| Crystal | Symmetry | Case | Theory | Remark | Result | experiment |
|---|---|---|---|---|---|---|
| ilmenite-type GeMgO<sub>3</sub> | No. 148 | - | DFT-HSE06 | - | unit cell dimension a 4.936 Å; unit cell dimension c 13.74 Å; volumetric mass density 4.981 g/cm^3; mean nearest-neighbour distance 1.891 Å; average distance d<sub>avg</sub> from Ge to the 6 nearest atoms 1.902 Å | a = 4.933, c = 13.734 Å (ilmenite type, high-pressure phase), density = 4.97 g/cm³ (ilmenite) |
| Al<sub>6</sub>Cu<sub>5</sub>Ni | No. 65 | neutral copper vacancy (site 2 of 3), 36-atom cell, from the pure elements | optB86b-vdW | doubtful: it includes the strain energy of another functional's geometry | formation energy -0.1 eV | - |
| Pb<sub>6</sub>S<sub>2</sub>SeTe<sub>3</sub> | No. 5 | neutral selenium-on-sulfur antisite (site 1 of 2), 36-atom cell, from the pure elements | DFT-r2SCAN | - | formation energy -0.1 eV | - |
| CY<sub>2</sub> | No. 164 | (11-20) face, 7.1 Å film | DFT-PBEsol | - | surface energy per unit area 1.2 J/m² | - |
| Al<sub>9</sub>Mo<sub>2</sub>Pt | No. 146 | neutral aluminum-on-molybdenum antisite (next to 9 Al and 3 Pt), 48-atom cell | r2SCAN+D3(BJ)-ATM | doubtful: the average over energy may be far from the value at the Fermi level itself, and can even change the other way | DOS near E<sub>F</sub> (about ±0.4 eV) 0.308 states/eV per atom | - |
| FeK<sub>2</sub>O<sub>6</sub>Ru | No. 160 | - | SCAN+rVV10 | doubtful: it includes the strain energy of another functional's geometry | formation energy per atom -1.5 eV per atom | - |
| CrMo<sub>7</sub>N<sub>8</sub> | No. 156 | - | DFT-HSE06 | - | DOS near E<sub>F</sub> (about ±0.4 eV) 0.283 states/eV per atom | - |
| Al<sub>2</sub>Ga<sub>3</sub>InP<sub>6</sub> | No. 5 | (100) face, 11.7 Å film | DFT-r2SCAN | - | calculated lowest direct bandgap 1.484 eV | - |